Sr-doped layered hexagonal Zn0.67Mg0.33O (4.17% of cation sites, layers held flat), zero pressure, one Zn30Mg16Sr2O48 SQS
functional: r²SCAN+rVV10
remark: not checked against measurements
energy relative to the wurtzite phase: 56.1 meV per formula unit

monoclinic hafnium dioxide in P2_1/c, Ti incorporated on the Hf sublattice adjacent to an interstitial N atom, total magnetic moment 0 μB for q = +1 and 1 μB for q = 0, metastable configuration at q = +1
functional: DFT-r2SCAN
remark: one charge is never the lowest (negative U); such values missed their lab check
emission width at 0 K (electron capture at charge +1): 0.56 eV

beta-Ga2O3 in C2/m, Ca on Ga's site next to Fe on Ga's site, charge +1, spin 3/2, on the Ga site with 6 O at a mean 2.00 Å and the Ga site with 6 O at a mean 2.00 Å, about C1 symmetry, nucleus: Ca with 6 O at 2.14 to 2.35 Å, part of the defect, 3.13 Å from the atom with the most spin
functional: PBEsol on HSE06 geometries
remark: the ground state is unsure
quadrupole coupling eQVzz/h of ⁴³Ca: -3.97 MHz
net spin on the atom (in its Voronoi cell): 0.006 electrons

AlN(10-10) passivated with NH2 on Al and H on N, one on each top-layer atom, reaction N-AlMe(OiPr)* + N2H4 → N-Al(OiPr)(NHNH2)* + CH4 (co-reactant's ligand exchange; following N-H* + AlMe2(OiPr) → N-AlMe(OiPr)* + CH4; the grafted Al is bonded to one N and one NH2 of the surface), cell cross-section 0.93 nm² parallel to the surface
functional: r²SCAN+rVV10
remark: not checked against measurements
adsorption energy before reaction (negative if bound): -0.58 eV
reaction energy (from the separated reactants to the separated products): -0.52 eV
reaction energy (from the separated reactants to the separated products, at the best site found): -1.17 eV
reaction energy (from the separated reactants to the adsorbed products, before desorption): -0.76 eV
desorption energy of the gaseous product: 0.24 eV

non-crystalline In-Ga oxide of metal composition In:Ga = 1:2, O atom (neighbours Ga at 1.85 Å (which has 4 O), Ga at 1.92 Å (4 O), In at 2.11 Å (5 O); 2.26 Å from the defect) at an O vacancy (charge +2; the missing O was bonded to 1 In and 2 Ga; nearest metals Ga at 2.0 Å, Ga at 2.3 Å, In at 2.5 Å, Ga at 2.9 Å and Ga at 3.1 Å)
functional: HSE06 ΔSCF on r²SCAN geometries
remark: not checked against measurements; a learned potential made the glass; without the cell's charged background, about 0.2 eV higher per unit of positive charge
core-level O 1s binding-energy shift (relative to its element's mean in the defect-free film): 0.47 eV

non-crystalline In-Zn oxide of metal composition In:Zn = 1:2, O atom (bonded to 2 In and 2 Zn; 3.43 Å from the defect) at an O vacancy (charge +2; the missing O was bonded to 2 In and 1 Zn; nearest metals In at 2.1 Å, Zn at 2.2 Å, In at 2.3 Å, Zn at 2.6 Å and Zn at 3.2 Å)
functional: DFT-r2SCAN
remark: not checked against measurements; a learned potential made the glass; without the cell's charged background, about 0.2 eV higher per unit of positive charge; with the core hole its sign may differ
initial-state O 1s binding-energy shift (relative to its element's mean in the defect-free film): 0.23 eV
initial-state O 1s binding-energy shift (relative to the same atom without the defect): -0.02 eV

non-crystalline Ga-Zn oxide of metal composition Ga:Zn = 5:1, O atom (bonded to 2 Ga and 1 Zn; 2.88 Å from the defect) at an O vacancy (charge 0; the missing O was bonded to 3 Ga; nearest metals Ga at 1.5 Å, Ga at 1.6 Å, Ga at 2.1 Å, Ga at 3.6 Å and Ga at 3.7 Å)
functional: LAK on r²SCAN geometries
remark: such values missed their lab check; a learned potential made the glass
quadrupole coupling C_Q of ¹⁷O: 5.28 MHz

zirconium trialuminide (Al3Zr) in I4/mmm, freestanding 0.83-nm-thick (101)-oriented thin film, D0_23 structure, 17-layer slab, both surfaces Al-terminated, cut plane 0.49 Å above the next Al layer, T = 300 K, current along [010]
functional: PBEsol on rescaled r²SCAN geometries
remark: not checked against measurements
ballistic conductance per width: 4.19 G₀/nm
ballistic conductance per cross-sectional area: 0.393 ×10¹⁵ S/m²
ratio to the bulk's ballistic conductance per area: 0.891
ratio to the bulk's conductivity (at the same constant relaxation time): 0.413

gaseous Pt(NH2)(acac)⁻, anion of: (acetylacetonato)(amido)platinum
functional: ωB97M-V//ωB97X-D3(BJ)
ground-state spin multiplicity: 2

(110) surface of MgF2, ligand transfer F* + SiCl(CH3)3 → Cl* + SiF(CH3)3, which hands Cl to a top Mg atom (originally bonded to 5 F), simulation cell with a 1.58 nm² cross-section parallel to the surface
functional: r²SCAN+rVV10
remark: not checked against measurements
adsorption energy before reaction (negative if bound): -1.03 eV
reaction energy (from the separated reactants to the adsorbed products, before desorption): -0.69 eV

hydrogen-passivated germanium (110) surface, reaction GeH3SiH3(g) + H* → SiH3* + GeH4(g) (exchange with a surface group; the two bonds swap partners) at a surface Ge atom, cell cross-section 1.36 nm² parallel to the surface
functional: r²SCAN+rVV10
remark: not checked against measurements
activation barrier (from the adsorbed state): 2.19 eV
transition-state energy (relative to the separated reactants): 1.97 eV
reverse barrier (from the adsorbed products): 2.33 eV
overall barrier (largest rise from any state to a later one, desorption included): 2.19 eV

bare Cu(110) surface, surface Cu atom (bonded to 7 Cu, and to C and Co of the adsorbate; 0.1 Å above the adsorbate-free surface's top heavy atom; one of 3 alike) beside the adsorbed product of the step CoCp(CO)2 → Co(C5H5)(CO)* + CO*, areal coverage of 0.93 per square nanometer
functional: r²SCAN ΔSCF on r²SCAN+rVV10 geometries
remark: its lab check passed, but had no case like this; the product may have lower forms
core-level Cu 2p3/2 binding energy (from the Fermi level, calibrated to one measured line): 932.67 eV
core-level Cu 2p3/2 binding-energy shift (relative to the substrate's own line): -0.14 eV
initial-state part of the Cu 2p3/2 shift (relative to the substrate's own line): -0.34 eV
final-state (screening) part of the Cu 2p3/2 shift (relative to the substrate's own line): 0.20 eV

monoclinic ZrO2 in P21/c, Ba on Zr's site, charge -1, spin 1/2, about C1 symmetry, nucleus: Zr with 7 O at 2.05 to 2.23 Å, 2.19 Å from the atom with the most spin
functional: r²SCAN on HSE06 geometries
remark: this charge is never the stable one
quadrupole coupling eQVzz/h of ⁹¹Zr: 21.9 MHz
net spin on the atom (in its Voronoi cell): -0.007 electrons

O_i near the a-Al2O3/a-In3GaZn2O8 interface, 2.2 Å inside amorphous Al2O3 from interface 1, 1×Al + 1×In + 1×O bonding in charge state +2, 2×Al + 1×In in charge state -2
functional: DFT-HSE06
remark: one site in one model; the defect moves or rebonds away from this site; not converged with the cell's size; its depth differs with its charge; this method missed its lab check
transition level above valence band of amorphous In3GaZn2O8 (-1/-2): 2.05 eV
transition level below conduction band of amorphous In3GaZn2O8 (-1/-2): 0.21 eV
transition level above valence band of amorphous Al2O3 (-1/-2): 1.98 eV
transition level below conduction band of amorphous Al2O3 (-1/-2): 3.45 eV

otherwise H-covered InN(0001), reaction OH* + H* → O* + H2(g) (elimination from an adsorbed fragment; the group's H leaves with the other site's H) at two neighbouring top atoms (In-OH and In-H), H on three top atoms in four, 1.30 nm² cell
functional: transition-state theory on RPBE//r²SCAN+rVV10
remark: not checked against measurements; the surface rearranged as it relaxed
log10 of the rate constant of crossing the barrier in s⁻¹ (400 °C): 3.7
log10 of the rate constant of crossing the barrier in s⁻¹ (550 °C): 5.3
log10 of the rate constant of crossing the barrier in s⁻¹ (700 °C): 6.4

gas-phase formation of MoO2(OOH)F and HF from MoO2F2 and H2O2 by protonolysis
functional: ωB97X-D3(BJ)
activation entropy at 298 K and 1 bar (from separated reactants, singlet path): -169.3 J/(mol K)
zero-point contribution to the activation enthalpy (from separated reactants, singlet path): -2.3 kJ/mol

non-crystalline In-Zn oxide of metal composition In:Zn = 2:1, O atom (of a hydroxyl; neighbours Zn at 2.14 Å (which has 5 O), In at 2.17 Å (6 O), In at 2.22 Å (6 O); H at 0.980 Å; 0.98 Å from the defect) at interstitial H (charge +1; as a hydroxyl; nearest metals In at 2.6 Å, In at 2.6 Å, Zn at 2.7 Å, Zn at 2.8 Å and Zn at 3.0 Å), convolved with a 1 eV broadening function, energies calibrated on the observed peak of ZnO
functional: LAK with a full core hole on r²SCAN geometries
remark: such values missed their lab check; a learned potential made the glass; includes a lasting rearrangement of the glass
onset of the O K-edge absorption (where the cross-section reaches 0.25 Mb): 533.72 eV
centroid of the O K-edge absorption (over 528 to 548 eV): 539.21 eV
peak energy of the O K-edge absorption (1st of 2 peaks): 536.3 eV
peak energy of the O K-edge absorption (2nd of 2 peaks): 541.5 eV

4H-silicon carbide in P6_3mc, Be incorporated on the Si sublattice adjacent to an interstitial F atom, 4H polytype, charge -1, C1 symmetry, local vibrational mode: the 2nd highest of 5
functional: DFT-r2SCAN
remark: may lie within the host's longitudinal optical band
harmonic wavenumber: 976 cm-1

non-crystalline In-Zn oxide of metal composition In:Zn = 5:1, O atom (bonded to 3 In and 1 Zn; 3.05 Å from the defect) at an O vacancy (charge 0; the missing O was bonded to 3 In; nearest metals In at 1.6 Å, In at 1.9 Å, In at 2.1 Å, In at 3.6 Å and In at 3.6 Å)
functional: DFT-r2SCAN
remark: not checked against measurements; a learned potential made the glass; with the core hole its sign may differ
initial-state O 1s binding-energy shift (relative to its element's mean in the defect-free film): -0.16 eV
initial-state O 1s binding-energy shift (relative to the same atom without the defect): 0.09 eV

polar orthorhombic (Pca21) ZrO2 with Mg on 3.12% of the cation sites and W on 3.12% of the cation sites, stress-free, one quasi-random Zr30MgWO64 cell, uniform polarization reversal with the polar and spacer layers swapping roles
functional: DFT-r2SCAN
remark: not checked against measurements
energy of the reversed state relative to the start, with the dopants left in place: -1.6 meV per formula unit
spontaneous polarization (half the charge switched along c): 49.9 μC/cm²

the gas-phase ion-pair formation e⁻ + InCl(OtBu) → In(OtBu)⁺ + Cl⁻ + e⁻
functional: CCSD(T)//ωB97X-D3(BJ)
remark: not checked against measurements
thermochemical threshold energy at 0 K: 6.73 eV

silicon (Si), Al substitutional adjacent to an interstitial C atom, total magnetic moment 1 μB for q = 0 and 0 μB for q = -1, metastable configuration at q = -1
functional: HISS + one-dimensional multiphonon theory with HSE06 coupling
remark: such values missed their lab check badly, and real capture can be far faster
direct multiphonon capture cross-section at 300 K (electron capture at charge 0): 5.1e-15 cm²

beta-silicon nitride in P6_3/m, vanadium incorporated on the Si sublattice, charge 0, spin 1/2, about Cs symmetry, nucleus: Si with 4 N at 1.72 to 1.74 Å, 3.05 Å from the atom with the most spin, mean of 2 alike
functional: r²SCAN on HSE06 geometries
net spin on the atom (in its Voronoi cell): 0.006 electrons

zinc(II) oxide (ZnO), Ag incorporated on the Zn sublattice adjacent to an interstitial H atom, charge +1, spin 1/2, about Cs symmetry, nucleus: Zn with 4 O at 1.96 to 2.01 Å, 3.76 Å from the atom with the most spin
functional: DFT-HSE06
remark: sensitive to the k-mesh
quadrupole coupling eQVzz/h of ⁶⁷Zn: 6.89 MHz
field-gradient asymmetry η: 0.63
net spin on the atom (in its Voronoi cell): 0.007 electrons
net s spin on the atom (in its PAW sphere): -0.001 electrons
net p spin on the atom (in its PAW sphere): 0.002 electrons
net d spin on the atom (in its PAW sphere): 0.006 electrons